| crystal | space group | experiment | method | result |
|---|---|---|---|---|
| LuCu5S4 | Pmn21 | LuCu5S4 (hexagonal Cu5RTe4 type): density 5.6 g/cm³ (X-ray density) | r2SCAN | calculated density 5.95 g/cm3; cohesive energy E$_c$ 4.27 eV/atom |
| Heusler Co$_2$MnSb | - | - | PBE | calculated density 8.98 g/cm3; energy above the lowest-energy combination of other phases 19 meV atom⁻¹; cohesive energy E$_c$ 4.22 eV/atom; density of states at the Fermi level 0.23 per eV per atom |